PBEsol ΔSCF on r²SCAN+rVV10 geometries predicts that a surface Cu atom (bonded to 9 Cu, and to I and Hf of the adsorbate; 0.1 Å above the adsorbate-free surface's top heavy atom; one of 3 alike) beside intact adsorbed HfI4 on adsorbate-free Cu (111) facet (surface coverage 1.14 nm⁻²) (remark: its lab check passed, but had no case like this) has an E_B(Cu 2p3/2) (E_F = 0, calibrated to one experimental line) of 932.71 eV and a Cu 2p3/2 core-level shift with respect to the substrate line of -0.10 eV.
r²SCAN ΔSCF on r²SCAN+rVV10 geometries predicts that a Cu atom (in C10H14CuO4; bonded to O and C, and to 3 Mo of the surface) of the adsorbed product of the step Cu(acac)2 → Cu(acac)* + acac* on adsorbate-free Mo (110) facet (surface coverage 0.89 nm⁻²) (remark: its lab check passed, but had no case like this; its calibration, in a metal, may not carry over; the product may have lower forms; less sure for a transition metal in a compound) has an E_B(Cu 2p3/2) (E_F = 0, calibrated to one experimental line) of 932.72 eV.